Calculated properties

Compound, Case, Functional, Result
product complex for the gas-phase ligand-exchange reaction GeCl4 + AlH(CH3)2 → GeHCl3 + Al(CH3)2Cl, total electron spin 0, ωB97X-D3(BJ), germanium–chlorine distance for the bond that the reaction cleaves 3.32 Å; Ge–Cl Mayer BO (bond cleaved in the reaction) 0.09; aluminum–hydrogen distance for the bond that the reaction cleaves 4.04 Å; Al–H Mayer BO (bond cleaved in the reaction) 0.00; Ge–H distance (bond formed in the reaction) 1.51 Å; Ge–H Mayer BO (bond made in the reaction) 0.91
gaseous GeClBr2, name: dibromochlorogermyl radical, ωB97X-D3(BJ), r(Ge-Cl) 2.142 Å; center-to-ligand Ge-Br separation 2.292 Å; Br–Ge–Br interatomic angle 109 degrees; θ(Br–Ge–Cl) 108 degrees
gaseous GeCl2⁺, "doublet, cation of: germanium dichloride", ωB97X-D3(BJ), center-to-ligand Ge-Cl separation 2.066 Å; Cl–Ge–Cl interatomic angle 120 degrees
homogeneous gas-phase protolytic reaction between GeCl4 and N2H4 producing GeCl3NHNH2 and HCl, -, ωB97X-D3(BJ), "R_Ge–Cl (reacting bond in reactant 1) 2.11 Å; MBO of the reacting Ge–Cl bond in reactant 1 1.12; q(Ge) (Hirshfeld, reactant 1) 0.42 e; H–N bond length (reacting bond, second reactant) 1.02 Å; Mayer bond order of the reacting H-N bond in the second reactant 0.99"
gaseous GeClBr⁺, "doublet, cation of: bromochlorogermylene", ωB97X-D3(BJ), r(Ge-Cl) 2.068 Å; r(Ge-Br) 2.218 Å; θ(Br–Ge–Cl) 120 degrees
the transition state of the gas-phase protolysis GeCl4 + N2H4 → GeCl3NHNH2 + HCl, singlet path, ωB97X-D3(BJ), interatomic distance R(Ge-Cl) of the cleaving bond 3.12 Å; Mayer bond order of the breaking Ge–Cl bond 0.22; interatomic distance R(H-N) of the cleaving bond 1.15 Å; Mayer bond order of the breaking H–N bond 0.62; forming Ge–N bond length 1.91 Å; Ge–N Mayer bond order (forming bond) 0.91
second transition state in the aqueous cleavage of the Ge-Cl bond of Ge(OH)3-Cl by H2O2 (keeping its O-O bond), "3 further explicit waters, etchant at 1 mol/L, associative path; at this point: Ge-Cl breaks", B3LYP-D4/C-PCM, internuclear distance of the scissile Ge–Cl bond to the leaving group 2.813 Å; imag. freq. (abs. value) 79 cm^-1
gaseous GeCl(OH)2⁻, "singlet, anion of: chlorodihydroxogermanium", ωB97X-D3(BJ), r(Ge-Cl) 2.418 Å; shortest Ge–O bond length (central atom to ligand) 1.842 Å; longest center-to-ligand Ge–O distance 1.863 Å; min ∠Cl-Ge-O 90 degrees; largest ∠Cl–Ge–O 98 degrees; O–Ge–O interatomic angle 96 degrees
gaseous GeCl(NH2)3⁻, "doublet, anion of: triaminochlorogermane", ωB97X-D3(BJ), r(Ge-Cl) 2.622 Å; shortest Ge–N bond length (central atom to ligand) 1.880 Å; longest center-to-ligand Ge–N distance 1.928 Å; min ∠Cl-Ge-N 89 degrees; largest ∠Cl–Ge–N 172 degrees; smallest angle between two Ge–N bonds at the same Ge atom 95 degrees
gaseous GeCl3(OMe)⁺, "doublet, cation of: trichloro(methoxy)germane", ωB97X-D3(BJ), center-to-ligand Ge-Cl separation 2.068 Å; r(Ge-O) 1.955 Å; smallest angle between two Ge–Cl bonds at the same Ge atom 116 degrees; largest ∠Cl–Ge–Cl 118 degrees; min ∠Cl-Ge-O 98 degrees; largest ∠Cl–Ge–O 104 degrees
gaseous GeCl3(OAc), -, PBE0-D3(BJ), "distance from the central Ge to the ligand Cl atom 2.107 Å; shortest Ge-O bond length (center to ligand) 1.789 Å; d_max(Ge-O), center to ligand 2.784 Å; IAO atomic charge at the Ge centre 1.19 e; Bader partial charge on the Ge centre 2.12 e"
gaseous GeClI3, name: chlorotriiodogermane, ωB97X-D3(BJ), r(Ge-Cl) 2.130 Å; center-to-ligand Ge-I separation 2.461 Å; θ(Cl–Ge–I) 108 degrees; smallest angle between two Ge–I bonds at the same Ge atom 110 degrees; largest ∠I–Ge–I 111 degrees
gaseous GeCl3⁺, "singlet, cation of: trichlorogermyl radical", ωB97X-D3(BJ), center-to-ligand Ge-Cl separation 2.038 Å; Cl–Ge–Cl interatomic angle 120 degrees
gaseous GeCl2(NH2)2⁻, "doublet, anion of: diaminodichlorogermane", ωB97X-D3(BJ), center-to-ligand Ge-Cl separation 2.419 Å; center-to-ligand Ge-N separation 1.864 Å; Cl–Ge–Cl interatomic angle 168 degrees; min ∠Cl-Ge-N 93 degrees; largest ∠Cl–Ge–N 94 degrees; N–Ge–N interatomic angle 111 degrees
gaseous GeCl4(OMe2), -, PBE0-D3(BJ), distance from the central Ge to the ligand Cl atom 2.115 Å; distance from the central Ge to the ligand O atom 3.304 Å; IAO atomic charge at the Ge centre 1.03 e; Bader partial charge on the Ge centre 2.00 e
gaseous GeCl(NMe2)⁻, "doublet, anion of: chloro(dimethylamido)germanium", ωB97X-D3(BJ), r(Ge-Cl) 2.404 Å; r(Ge-N) 1.911 Å; θ(Cl–Ge–N) 96 degrees
gaseous GeCl2(NCMe), name: (acetonitrile)dichlorogermanium, ωB97X-D3(BJ), center-to-ligand Ge-Cl separation 2.213 Å; r(Ge-N) 2.386 Å; Cl–Ge–Cl interatomic angle 99 degrees; θ(Cl–Ge–N) 88 degrees
reactant adduct in the vapor-phase ligand-exchange step GeCl4 + Al(C2H5)3 → GeCl3CH2CH3 + Al(C2H5)2Cl, total electron spin 0, ωB97X-D3(BJ), germanium–chlorine distance for the bond that the reaction cleaves 2.14 Å; Ge–Cl Mayer BO (bond cleaved in the reaction) 0.98; aluminum–carbon distance for the bond that the reaction cleaves 1.97 Å; Al–C Mayer BO (bond cleaved in the reaction) 1.03; Ge–C distance (bond formed in the reaction) 3.85 Å; Ge–C Mayer BO (bond made in the reaction) 0.00
gaseous GeCl(OEt), name: chloro(ethoxo)germanium, ωB97X-D3(BJ), r(Ge-Cl) 2.211 Å; r(Ge-O) 1.758 Å; θ(Cl–Ge–O) 101 degrees
gaseous GeClBr3⁻, "doublet, anion of: tribromochlorogermane", ωB97X-D3(BJ), r(Ge-Cl) 2.210 Å; shortest Ge–Br bond length (central atom to ligand) 2.380 Å; longest center-to-ligand Ge–Br distance 2.508 Å; smallest angle between two Ge–Br bonds at the same Ge atom 103 degrees; largest ∠Br–Ge–Br 141 degrees; θ(Br–Ge–Cl) 101 degrees
gaseous GeCl2(py), name: dichloro(pyridine)germanium, ωB97X-D3(BJ), center-to-ligand Ge-Cl separation 2.233 Å; r(Ge-N) 2.142 Å; Cl–Ge–Cl interatomic angle 98 degrees; θ(Cl–Ge–N) 90 degrees
gaseous GeCl(OEt)⁺, "doublet, cation of: chloro(ethoxo)germanium", ωB97X-D3(BJ), r(Ge-Cl) 2.076 Å; r(Ge-O) 1.711 Å; θ(Cl–Ge–O) 114 degrees
gaseous GeClI2⁻, "singlet, anion of: chlorodiiodogermyl radical", ωB97X-D3(BJ), r(Ge-Cl) 2.272 Å; center-to-ligand Ge-I separation 2.649 Å; θ(Cl–Ge–I) 97 degrees; I–Ge–I interatomic angle 98 degrees
gaseous GeCl(OH)3⁺, "doublet, cation of: chlorotrihydroxygermane", ωB97X-D3(BJ), r(Ge-Cl) 2.173 Å; shortest Ge–O bond length (central atom to ligand) 1.706 Å; longest center-to-ligand Ge–O distance 1.829 Å; min ∠Cl-Ge-O 74 degrees; largest ∠Cl–Ge–O 118 degrees; smallest angle between two Ge–O bonds at the same Ge atom 111 degrees